Simulation summary

optB88-vdW predicts that tetragonal TiGeO₄ in I-4m2, #119 has a TiO₂–GeO₂ mixing energy (I41/amd endmembers as reference) of 12.77 meV per atom.
PET-MAD-S 1.6 (machine-learned potential) gives orthorhombic TiGe₃O₈ in C222, #21 a TiO₂–GeO₂ mixing energy (I41/amd endmembers as reference) of 17.72 meV per atom.
LDA+U gives Ti3GeO8 in C222 (remark: doubtful: it includes the strain energy of another functional's geometry) a TiO₂–GeO₂ mixing energy (I41/amd endmembers as reference) of 9.262 meV per atom.